(benzene)(1,3-cyclohexadiene)ruthenium adsorbed on a full inhibitor layer of (dimethylamino)trimethylsilane (bound by SiMe3(NMe2) + H* → SiC3H9* + C2H7N; 0.7 per nm²) on methylated a-SiO2 slab modeling SiOCH, bearing 2.8 Si-CH3 groups and 1.4 OH groups per nm² (1.45 nm² cell, gas at 10 Pa) was studied in transition-state theory on ωB97M-V//r²SCAN+rVV10 (remark: not checked against measurements; one patch of a glass that a learned potential made; the slab may have a lower form; with estimated vibrations), where its log10 of the fractional coverage of physisorbed or chemisorbed intact molecules in equilibrium with the gas at 250 °C, not counting reactions equals -7.9. RuO4 adsorbed on a full inhibitor layer of butanal (bound by butanal → C4H7O* + ½ H2; 3.8 per nm²), less one molecule per cell, on clean (0001) facet of Ru (1.57 nm² cell, gas at 10 Pa) was studied in transition-state theory on optB88-vdW//r²SCAN+rVV10 (remark: not checked against measurements; its electronic state is in doubt; with estimated vibrations), where its log10 of the fractional coverage of physisorbed or chemisorbed intact molecules in equilibrium with the gas at 250 °C, not counting reactions equals 0.0.